Simulation summary

NbW3Se5Te3 [P1], Br substituting for Se (site 5 of 5), 1 in 10
functional: r2SCAN+rVV10
near-Fermi-level density of states (DOS, window half-width ≈ 0.4 eV): 0.317 states/eV per atom

Zr₄NbCN₄ [#166]
functional: PBEsol
remark: doubtful: it relaxed to a cell whose proportions differ from the given one's by over 8%
near-Fermi-level density of states (DOS, window half-width ≈ 0.4 eV): 0.321 states/eV per atom

V₂Pd₅Au [#139]
functional: r2SCAN
remark: not the ground state
near-Fermi-level density of states (DOS, window half-width ≈ 0.4 eV): 0.665 states/eV per atom
spin polarization P close to the Fermi level: 64.79 %
largest atomic spin magnetic moment: 1.930 Bohr magnetons
ΔE_mix vs. Pm3̄m VPd₃ and Pm3̄m VAu₃: -34.78 meV atom⁻¹

FePt₅ [#189], zinc at the iron position (Zn_Fe), site fraction 1/6
functional: PBEsol
near-Fermi-level density of states (DOS, window half-width ≈ 0.4 eV): 1.122 states/eV per atom
spin polarization P close to the Fermi level: -4.65 %
M_tot per cell: 24.41 Bohr magnetons
largest atomic spin magnetic moment: 3.280 Bohr magnetons

Y6Rh5Pd [Cmmm], neutral Y vacancy (next to 2 Pd and 6 Rh), 36-atom cell
functional: HSE06
near-Fermi-level density of states (DOS, window half-width ≈ 0.4 eV): 0.397 states/eV per atom

MgPtAu₆ [#12]
functional: HSE06
near-Fermi-level density of states (DOS, window half-width ≈ 0.4 eV): 0.262 states/eV per atom

ScTiN [Pnma]
functional: TM
near-Fermi-level density of states (DOS, window half-width ≈ 0.4 eV): 0.759 states/eV per atom

Mg₃Y [#221], neutral missing magnesium atom (v_Mg), 32-atom simulation cell
functional: HSE06
near-Fermi-level density of states (DOS, window half-width ≈ 0.4 eV): 0.625 states/eV per atom

TiO [#189]
functional: r2SCAN+rVV10
near-Fermi-level density of states (DOS, window half-width ≈ 0.4 eV): 0.173 states/eV per atom

MnCoB₂ [#26], neutral antisite manganese on the cobalt sublattice (Mn_Co), 32-atom simulation cell
functional: PBEsol
near-Fermi-level density of states (DOS, window half-width ≈ 0.4 eV): 0.683 states/eV per atom
spin polarization P close to the Fermi level: -21.80 %
M_tot per cell: 17 Bohr magnetons
largest atomic spin magnetic moment: 1.767 Bohr magnetons

YCuP [#109], lanthanum at the yttrium position (La_Y), site fraction 1/10
functional: r2SCAN
near-Fermi-level density of states (DOS, window half-width ≈ 0.4 eV): 0.394 states/eV per atom

TiV [#129], hafnium at the titanium position (Hf_Ti), site fraction 1/16
functional: LDA
near-Fermi-level density of states (DOS, window half-width ≈ 0.4 eV): 1.583 states/eV per atom